Computed values

1. amorphous In-Ga-Zn-O (In:Ga:Zn = 3:1:1), O atom (bonded to 3 In and 1 Ga; 2.42 Å from the defect) at an O vacancy (charge +2; the missing O was bonded to 3 In; nearest metals In at 2.1 Å, In at 2.2 Å, In at 2.3 Å, In at 3.2 Å and In at 3.3 Å): LAK on r²SCAN geometries (remark: such values missed their lab check; a learned potential made the glass) electric quadrupole coupling constant C_Q of the O-17 nucleus -3.33 MHz
2. amorphous InZnO_x (In/Zn = 1/2), O atom (of a hydroxyl; neighbours Zn at 2.05 Å (which has 4 O), Zn at 2.23 Å (4 O), In at 2.29 Å (6 O), Zn at 2.44 Å (5 O); H at 0.972 Å; 0.97 Å from the defect) at interstitial H (charge +1; as a hydroxyl; nearest metals Zn at 2.4 Å, Zn at 2.6 Å, Zn at 2.6 Å, In at 2.7 Å and Zn at 2.8 Å): HSE06 on r²SCAN geometries (remark: such values missed their lab check; a learned potential made the glass) electric quadrupole coupling constant C_Q of the O-17 nucleus -6.09 MHz, quadrupolar asymmetry parameter ηQ 0.28
3. amorphous InGaZnO4 cooled from the melt at 270 K/ps, O atom (bonded to 1 In, 1 Ga and 2 Zn; 3.22 Å from the defect) at interstitial H (charge -1; as H on metal; nearest metals Zn at 1.7 Å, Zn at 1.7 Å, Zn at 2.4 Å, Zn at 2.5 Å and Zn at 3.0 Å): LAK on r²SCAN geometries (remark: such values missed their lab check; a learned potential made the glass; usually not the lowest form at this charge; the sign means little, as η is near 1) electric quadrupole coupling constant C_Q of the O-17 nucleus 3.06 MHz
4. amorphous In-Ga-Zn-O (In:Ga:Zn = 3:2:1), O atom (bonded to 1 In, 1 Ga and 1 Zn; 2.73 Å from the defect) at an O vacancy holding two H (charge 0; as two H on metals; the missing O was bonded to 2 In and 1 Zn; nearest metals In at 2.0 Å, Zn at 2.3 Å, In at 2.4 Å, Ga at 2.8 Å and Ga at 3.4 Å): LAK on r²SCAN geometries (remark: such values missed their lab check; a learned potential made the glass) electric quadrupole coupling constant C_Q of the O-17 nucleus -3.43 MHz
5. amorphous In-Ga-Zn-O (In:Ga:Zn = 1:1:4), O atom (bonded to 1 Ga and 3 Zn; 3.40 Å from the defect) at interstitial H (charge +1; as a hydroxyl; nearest metals Zn at 2.4 Å, Zn at 2.4 Å, Zn at 2.5 Å, Zn at 2.7 Å and Zn at 2.8 Å): HSE06 on r²SCAN geometries (remark: such values missed their lab check; a learned potential made the glass) electric quadrupole coupling constant C_Q of the O-17 nucleus -4.06 MHz
6. amorphous In-Ga-Zn-O (In:Ga:Zn = 1:2:1), O atom (bonded to 1 In, 1 Ga and 2 Zn; 3.95 Å from the defect) at an O vacancy holding one H (charge -1; as H on metal; the missing O was bonded to 1 In, 1 Ga and 1 Zn; nearest metals Ga at 1.7 Å, In at 2.1 Å, Zn at 2.5 Å, Ga at 2.9 Å and Ga at 3.1 Å): LAK on r²SCAN geometries (remark: such values missed their lab check; a learned potential made the glass; it may ionize in a larger cell; metals trap two of the electrons, and in HSE06 such forms are almost never as stable as charge +1) electric quadrupole coupling constant C_Q of the O-17 nucleus -1.88 MHz
7. amorphous In2O3, O atom (bonded to 3 In at 2.05 to 2.09 Å) (the lower in coupling of 2 such), defect-free, quenched sample 2: r²SCAN with semicore states (remark: such values missed their lab check; a learned potential made the glass) electric quadrupole coupling constant C_Q of the O-17 nucleus 5.26 MHz
8. amorphous In-Ga-Zn-O (In:Ga:Zn = 2:1:1), O atom (neighbours Ga at 1.80 Å (which has 4 O), Zn at 1.96 Å (4 O), In at 2.12 Å (6 O); 3.21 Å from the defect) at interstitial H (charge -1; as H on metal; nearest metals Zn at 1.6 Å, In at 1.8 Å, In at 3.2 Å, In at 3.4 Å and Ga at 3.5 Å): LAK on r²SCAN geometries (remark: such values missed their lab check; a learned potential made the glass; usually not the lowest form at this charge; includes a lasting rearrangement of the glass) electric quadrupole coupling constant C_Q of the O-17 nucleus 4.27 MHz, quadrupolar asymmetry parameter ηQ 0.77
9. amorphous In-Ga-Zn-O (In:Ga:Zn = 2:2:1), O atom (bonded to 1 In, 1 Ga and 2 Zn at 1.86 to 2.16 Å), defect-free, melt-quenched sample 8: r²SCAN with semicore states (remark: such values missed their lab check; a learned potential made the glass) electric quadrupole coupling constant C_Q of the O-17 nucleus 2.76 MHz
10. amorphous InZnO_x (In/Zn = 5/1), O atom (bonded to 3 In at 2.05 to 2.17 Å), defect-free, melt-quenched sample 2: HSE06 on r²SCAN geometries (remark: such values missed their lab check; a learned potential made the glass) electric quadrupole coupling constant C_Q of the O-17 nucleus 5.52 MHz
11. amorphous In-Ga-Zn-O (In:Ga:Zn = 1:1:2), O atom (bonded to 1 In and 2 Zn; 3.50 Å from the defect) at interstitial H (charge -1; as H on metal; nearest metals Zn at 1.7 Å, In at 2.0 Å, Zn at 2.5 Å, Ga at 3.1 Å and Zn at 3.1 Å): LAK on r²SCAN geometries (remark: such values missed their lab check; a learned potential made the glass; usually not the lowest form at this charge) electric quadrupole coupling constant C_Q of the O-17 nucleus 4.17 MHz
12. amorphous In-Ga-Zn-O (In:Ga:Zn = 4:2:3), O atom (bonded to 2 Ga and 2 Zn; 2.70 Å from the defect) at an O vacancy (charge +2; the missing O was bonded to 1 In, 1 Ga and 2 Zn; nearest metals Zn at 2.3 Å, Zn at 2.3 Å, Ga at 2.9 Å, Ga at 3.2 Å and In at 3.7 Å): LAK on r²SCAN geometries (remark: such values missed their lab check; a learned potential made the glass; includes a lasting rearrangement of the glass) electric quadrupole coupling constant C_Q of the O-17 nucleus 3.65 MHz
13. amorphous InZnO_x (In/Zn = 1/3), O atom (bonded to 1 In and 3 Zn at 2.00 to 2.16 Å), defect-free, melt-quenched sample 1: LAK on r²SCAN geometries (remark: such values missed their lab check; a learned potential made the glass; the sign means little, as η is near 1) electric quadrupole coupling constant C_Q of the O-17 nucleus 1.72 MHz
14. amorphous In-Ga-Zn-O (In:Ga:Zn = 5:1:6), O atom (bonded to 2 In and 1 Zn; 2.79 Å from the defect) at an O vacancy (charge 0; the missing O was bonded to 1 In, 1 Ga and 1 Zn; nearest metals Ga at 1.5 Å, Zn at 1.7 Å, In at 2.4 Å, Zn at 3.2 Å and In at 3.7 Å): HSE06 on r²SCAN geometries (remark: such values missed their lab check; a learned potential made the glass) electric quadrupole coupling constant C_Q of the O-17 nucleus 5.55 MHz
15. amorphous InGaO_x (In/Ga = 3/1), O atom (bonded to 3 In and 1 Ga; 3.94 Å from the defect) at an O vacancy holding two H (charge +2; as one H on metal and a hydroxyl; the missing O was bonded to 1 In and 2 Ga; nearest metals In at 1.8 Å, Ga at 1.8 Å, Ga at 2.7 Å, Ga at 2.9 Å and Ga at 3.5 Å): HSE06 on r²SCAN geometries (remark: such values missed their lab check; a learned potential made the glass) electric quadrupole coupling constant C_Q of the O-17 nucleus -2.44 MHz
16. amorphous In-Ga-Zn oxide (In:Ga:Zn = 3:1:2), O atom (bonded to 1 In and 3 Zn; 3.95 Å from the defect) at an O vacancy (charge +2; the missing O was bonded to 2 In and 1 Ga; nearest metals In at 2.3 Å, In at 2.4 Å, Ga at 2.6 Å, Zn at 3.4 Å and Ga at 3.5 Å): HSE06 on r²SCAN geometries (remark: such values missed their lab check; a learned potential made the glass; the sign means little, as η is near 1) electric quadrupole coupling constant C_Q of the O-17 nucleus 2.95 MHz